At the LDA level, BaPdGe<sub>3</sub> (I4mm, #107) (0.5 GPa) shows an average DOS within approximately ±0.2 eV of the Fermi level of 0.365 states/eV per atom.